DFT results

At the r2SCAN level, a Zr interstitial (Zr_i) in monoclinic zirconium oxide (q = 0) shows a Bader charge of Zr (one atom 2.6 Å from the defect's centre) of 2.29 e, a Bader charge of Zr (one atom 2.8 Å from the defect's centre) of 2.32 e, a Bader charge of Zr (mean over 2 atoms 2.9 Å from the defect's centre) of 2.51 e, a Bader charge of Zr (one atom 3.0 Å from the defect's centre) of 2.53 e, a Bader charge of O (one atom 3.2 Å from the defect's centre) of -1.37 e and a Bader charge of Zr (mean over 2 atoms 3.3 Å from the defect's centre) of 2.62 e.